First-principles data

[HSE06] wurtzite aluminum nitride (#186), (Ga_Al–Zr_Al) defect complex, charge 0, spin 1/2, about Cs symmetry, nucleus: N with 3 Al at 1.85 to 1.87 Å and 1 Zr at 2.14 Å, 2.14 Å from the atom with the most spin: ¹⁴N HFC principal value A_ii (lowest in magnitude) = -2.21 MHz, ¹⁴N HFC principal value A_ii (second largest in magnitude) = -2.41 MHz, ¹⁴N hyperfine A-tensor eigenvalue with the largest absolute value = 3.60 MHz, core contribution to A_iso(¹⁴N) = -1.00 MHz